Computed values

Within r2SCAN+rVV10, Cu3Au(111) on ZrO2(001) (baddeleyite structure) (remark: this method failed a lab check: a work of adhesion's change between two substrates) is found to have an ideal work of separation (W_sep) of 0.900 J m-2, a work of adhesion (capped at twice the metal surface energy) of 0.904 J m-2 and an equilibrium wetting angle θeq of 116 deg.

Within r2SCAN+rVV10, a cubic RuSi(110)/cubic Ca₃SnO(110) stack is found to have a separation work of 2.00 J m-2, a shortest nearest-neighbour distance across the interface of 2.71 angstrom and an interface dipole of 3.01 eV.

Within r2SCAN+rVV10, a rhombohedral As(0001)/cubic K₂SiF₆(111) stack (remark: this method failed a lab check: work of separation) is found to have a separation work of 0.195 J m-2.

Within r2SCAN+rVV10, a cubic CdTe(110)/monoclinic LaVO₄(001) stack is found to have a separation work of 0.514 J m-2, a shortest nearest-neighbour distance across the interface of 2.31 angstrom and an interface dipole of 0.179 eV.

Within r2SCAN+rVV10, a TaN(101̄0) (P6̄m2)/half-Heusler LiZnN(110) stack, fit 2 (remark: this method failed a lab check: work of separation) is found to have a separation work of 1.28 J m-2.

a cubic KMgF₃(110)/tetragonal SnO₂(110) stack, fit 2 was studied in r2SCAN+rVV10, where its separation work equals 1.44 J m-2, its shortest nearest-neighbour distance across the interface equals 2.03 angstrom and its interface dipole equals -1.42 eV.

a monoclinic CoGe(110)/orthorhombic NiSi(001) stack was studied in r2SCAN+rVV10, where its separation work equals 3.41 J m-2, its shortest nearest-neighbour distance across the interface equals 2.19 angstrom and its Φ(CoGe) − Φ(NiSi) equals 0.287 eV.

Within r2SCAN+rVV10, a cubic Co₂MnGa(111)/MAX-phase Ti₂AlN(0001) stack is found to have a separation work of 4.95 J m-2, a shortest nearest-neighbour distance across the interface of 2.07 angstrom and a Φ(Co₂MnGa) − Φ(Ti₂AlN) of -0.823 eV.

Within r2SCAN+rVV10, a cubic TiN(100)/monoclinic Nb₂Se(001) stack is found to have a separation work of 1.16 J m-2, a shortest nearest-neighbour distance across the interface of 2.28 angstrom and a Φ(TiN) − Φ(Nb₂Se) of -0.746 eV.

Within r2SCAN+rVV10, Fm-3m NiSi2(111) on P63/mmc Ru(10-10), fit 4 is found to have a separation work of 4.18 J m-2, a shortest nearest-neighbour distance across the interface of 2.23 angstrom and a Φ(NiSi₂) − Φ(Ru) of -0.0644 eV.

Within r2SCAN+rVV10, Fm-3m LaS(100) on P4/mmm SrNb4O6(001) is found to have a separation work of 2.24 J m-2, a shortest nearest-neighbour distance across the interface of 2.58 angstrom and a Φ(LaS) − Φ(SrNb₄O₆) of -0.950 eV.

a bcc Nb(100)/orthorhombic AlGaN₂(010) [wurtzite (10-10)] stack was studied in r2SCAN+rVV10 (remark: this method failed a lab check: work of separation), where its separation work equals 3.05 J m-2.

Within r2SCAN+rVV10, a monoclinic HfSe₃(001)/rhombohedral Bi₂Te₃(0001) stack is found to have a separation work of 0.284 J m-2, a shortest nearest-neighbour distance across the interface of 3.82 angstrom and an interface dipole of -0.135 eV.

P63mc GaN(11-20) on Cmc21 Ca3Ti2O7(110), fit 3 was studied in r2SCAN+rVV10, where its separation work equals 1.92 J m-2, its shortest nearest-neighbour distance across the interface equals 1.85 angstrom and its interface dipole equals 1.06 eV.

a cubic YB₆(111)/cubic AlAs(110) stack was studied in r2SCAN+rVV10 (remark: this method failed a lab check: work of separation), where its separation work equals 0.871 J m-2.

Within r2SCAN+rVV10, a cubic LaNi₂(100)/cubic MgTe₂(100) stack (remark: this method failed a lab check: work of separation) is found to have a separation work of 3.00 J m-2.

a cubic Cs₂SnCl₆(111)/trigonal SrMg₂As₂(0001) stack was studied in r2SCAN+rVV10, where its separation work equals 0.440 J m-2, its shortest nearest-neighbour distance across the interface equals 2.45 angstrom and its interface dipole equals 0.838 eV.

Within r2SCAN+rVV10, a tetragonal MgSiAs₂(101)/cubic InP(110) stack is found to have a separation work of 0.966 J m-2, a shortest nearest-neighbour distance across the interface of 2.42 angstrom and an interface dipole of -0.162 eV.

Within r2SCAN+rVV10, I4/mmm In(101) on Cmcm NbB(001), fit 4 is found to have a separation work of 2.48 J m-2, a shortest nearest-neighbour distance across the interface of 2.39 angstrom and a Φ(In) − Φ(NbB) of 0.551 eV.

Within r2SCAN+rVV10, Pt(111) bonded to SnO₂(101) (remark: this method failed a lab check: a work of adhesion's change between two substrates) is found to have an ideal work of separation (W_sep) of 1.73 J m-2, a work of adhesion (capped at twice the metal surface energy) of 1.73 J m-2 and an equilibrium wetting angle θeq of 100 deg.

Within r2SCAN+rVV10, a tetragonal MgF₂(100)/rhombohedral BaGeF₆(011̄2) stack, fit 2 is found to have a separation work of 0.630 J m-2, a shortest nearest-neighbour distance across the interface of 1.98 angstrom and an interface dipole of 0.784 eV.

Within r2SCAN+rVV10, P63/mmc VP(10-10) on F-43m ZnTe(100) (remark: this method failed a lab check: work of separation) is found to have a separation work of 1.10 J m-2.

a pyrite-type PdAs₂(100)/cubic La(100) stack was studied in r2SCAN+rVV10, where its separation work equals 2.69 J m-2, its shortest nearest-neighbour distance across the interface equals 2.72 angstrom and its Φ(PdAs₂) − Φ(La) equals 2.36 eV.

a tetragonal TiAl₃(101)/monoclinic Y₂SiO₅(111̄) stack was studied in r2SCAN+rVV10 (remark: this method failed a lab check: work of separation), where its separation work equals 1.45 J m-2.